DFT results

| Crystal | System | Functional | Remark | Result |
|---|---|---|---|---|
| bare Ge(100), with buckled dimers (p(2×2)) | surface Ge atom (bonded to 3 Ge, and to P of the adsorbate; 0.7 Å below the adsorbate-free surface's top heavy atom) beside intact adsorbed PH3, coverage 0.78 per nm² | r2SCAN ΔSCF on r2SCAN+rVV10 geometries | its lab check passed, but had no case like this; a 3p hole stands in for the 3d one | core-level Ge 3d5/2 binding energy (from the vacuum level of the adsorbate-free surface, calibrated to one measured line) 34.12 eV; core-level Ge 3d5/2 binding-energy shift (relative to the substrate's own line) 0.32 eV; initial-state part of the Ge 3d5/2 shift (relative to the substrate's own line) 0.17 eV; final-state (screening) part of the Ge 3d5/2 shift (relative to the substrate's own line) 0.15 eV |
| Si0.5Ge0.5(100) with OH and H coadsorbed at the Si and Ge sites, respectively, of every dimer, on alternate sides of the row | surface Ge atom (bonded to H and 2 Ge, and to C of the adsorbate; 1.5 Å below the adsorbate-free surface's top heavy atom) beside reacted hexafluorobutadiene (inserted into a surface Ge-Si bond), 0.82 nm⁻² coverage | PBEsol ΔSCF on r2SCAN+rVV10 geometries | its lab check passed, but had no case like this; one random arrangement of the alloy; a 3p hole stands in for the 3d one; other products may be lower | core-level Ge 3d5/2 binding energy (from the vacuum level of the adsorbate-free surface, calibrated to one measured line) 33.94 eV; core-level Ge 3d5/2 binding-energy shift (relative to the substrate's own line) 0.57 eV |